First-principles data

diffusion of the Rh self-interstitial along the coincidence interface of RhAl(110) with O-terminated α-quartz SiO2(0001), 10:6 supercell match, relative rotation 0°, with the strain (0.9% and -1.1%) applied to SiO2 / r2SCAN (remark: this method missed its lab check; an idealized interface; metastable, as the host can rebuild around the defect; not relaxed in its magnetic state) / segregation energy from the same defect in bulk RhAl (negative if bound) -6.61 eV
aluminum interstitial migrating along the Σ5 (310)[001] symmetric tilt boundary in a bicrystal of CsCl-type RhAl / r2SCAN (remark: not checked against measurements) / segregation energy from the same defect in bulk RhAl (negative if bound) -7.56 eV